scandium molybdate (space group P4̄2₁m)
functional: r2SCAN
formation energy from the elements: -2.61 eV per atom

Ba₃O₂(O₂) (space group P4/nmm)
functional: r2SCAN, of the electrons alone, at long wavelengths
birefringence magnitude: 0.078
n: 1.940

In3AlSeS5 (space group P31)
functional: HSE06
formation energy from the elements: -0.80 eV per atom

Os4GeSi5 (space group P21212)
functional: r2SCAN
magnetic moment per atom: 0.00 Bohr magnetons per atom

Zr₂IrAu₂Zn (space group Amm2)
functional: LDA
K_0: 178 GPa

Zr₃GaN (space group Cmcm), He interstitial defect
functional: r2SCAN
change in total cell magnetisation on addition of one helium atom: 0.00 μ_B

LaBi₁₀AuTa₄O₂₈ (space group P1)
functional: r2SCAN
average volume per atom: 14.8 Å³/atom

LiCu₃ (space group Pm3̄m)
functional: r2SCAN
formation energy from the elements: 0.00 eV per atom

Cu₂Al₂Ge (space group P3̄m1)
functional: r2SCAN
magnetic moment per atom: 0.00 Bohr magnetons per atom

Ba₄NbBi₄ (space group P4₂/nmc)
functional: HSE06
calculated band gap: 0.18 eV

Zr₄N₅ (space group P2₁/m)
functional: r2SCAN
ρ_calc: 6.37 g/cm^3
E_compound − E_competing phases: 36 meV atom⁻¹
E_coh: 7.00 eV per atom
N(E_F): 0.11 per eV per atom

CuMg4O5 (space group Pnnm)
functional: HSE06
formation energy from the elements: -2.35 eV per atom